Computed values

Formula	Space group	System	Theory	Remark	Result
Y₄Te₃Se₂S₂	C2	-	DFT (LDA)	doubtful: it includes the strain energy of another functional's geometry	Y₄Te₃S₄–Y₄Te₃Se₄ mixing energy (C2/m endmembers as reference) 13.02 meV per atom
NaTe	R3m	-	HSEsol	-	calculated band gap E_g 0.8 eV
Sc3TiZn4	P4/mmm	-	DFT-r2SCAN	doubtful	total EPC strength λ 0.319
intermetallic Ir₄Ni	R-3m	-3% biaxial strain in the (0001) plane	BEEF-vdW	-	volume 13 Å^3/atom
β-AgAlO₂	-	-	HISS+SOC	-	calculated lowest direct bandgap 3.431 eV
Pb4ZnTeSe4	I4/m	-	DFT-r2SCAN	-	harmonic mean of the directional hole effective masses 0.378 m_0
indium selenide In₂Se	P-3m1	-0.5% biaxial strain in the (11-20) plane	DFT-HSE06	-	volume 28 Å^3/atom
intermetallic ZrMg₂Ga	I4/mmm	on the lattice of ZrIn2Ga	PET-OMAD-S (machine-learned potential)	-	lowest optical phonon frequency at Γ (imaginary shown as negative) 73.14 1/cm